Calculated properties

formula  space group  system  functional  remark  result
Ti3Mn2Pd  P4/mmm  -  r²SCAN-L  -  average volume per atom 13.9 A^3/atom
La2RhPtGa6  Amm2  -  HISS  -  electronic DOS in a window of about ±0.4 eV centered on the Fermi energy 0.406 states/eV per atom; ΔH_mix relative to LaPtGa3 (I4mm) and LaRhGa3 (I4mm) 2.073 meV per atom
ordered YSc0.5In0.5N2  Cmmm  -1.2% isotropic strain within the (001) plane  PET-OMat-S (machine-learned potential)  -  average volume per atom 13.4 A^3/atom
Bi2BeK2Cs2  R-3m  -  PBEsol  -  min. optical phonon freq. at Γ (imag. as negative) 19.58 cm^-1
CaLi2Na2P2  R-3m  -2.4% strain along [1-100], no Poisson relaxation  PBEsol  -  theoretical bandgap 1.06 eV
ordered Ta0.5Nb0.5Ru3  P4/mmm  -  AM05  -  average volume per atom 14.2 A^3/atom
Pt2PdTeS5  Cm  -  LDA  -  E_f -0.45 eV per atom
Au3Nb  P4/nmm  in the unit cell of VAu3  PBEsol  -  theoretical bandgap 0.00 eV
Mg2SrP2  I4/mmm  -  PET-OMat-S (machine-learned potential)  -  single-crystal elastic constant C11 119.1 GPa; single-crystal elastic constant C12 4.84 GPa; single-crystal elastic constant C13 14.49 GPa; single-crystal elastic constant C33 87.37 GPa; single-crystal elastic constant C44 -0.77 GPa
Ba3STe2  P-3m1  -  r2SCAN  without LO-TO splitting  top zone-centre optical mode 186 cm^-1
CoRhCaP2  I-4m2  shear strain of +4.5% between the [110] and [001] directions  MACE-MPA-0 (machine-learned potential)  -  E(ε) − E(0) 5.542 meV per atom; stress in shear 2.680 GPa
ordered Ge0.25Sn0.625Si0.125  Cmm2  -3% isotropic strain within the (001) plane  SevenNet-0 (machine-learned potential)  -  E(ε) − E(0) 12.80 meV per atom; mean in-plane normal stress in the tension-positive convention -2.111 GPa
ordered AlP0.4As0.2Sb0.4  R3m  -  HISS+SOC  -  theoretical smallest valence-to-conduction band gap at the same k-point 1.339 eV; harmonic average of the effective mass of holes over crystal directions 0.267 m0
cubic Al3Ti  -  ε_biax = +1% in the (001) plane, all other strains zero  r2SCAN  -  electronic DOS in a window of about ±0.2 eV centered on the Fermi energy 0.562 states/eV per atom; Fermi velocity averaged over the Fermi surface 5.345 10⁵ m/s; E(ε) − E(0) 2.697 meV per atom; mean in-plane normal stress in the tension-positive convention 2.676 GPa
In2Se  P-3m1  -1% isotropic strain within the (11-20) plane  HSE06  -  min. optical phonon freq. at Γ (imag. as negative) 77.33 cm^-1
NiAs-type TiSe  P63/mmc  -2% isotropic strain within the (11-20) plane  HSE06  without LO-TO splitting  top zone-centre optical mode 299 cm^-1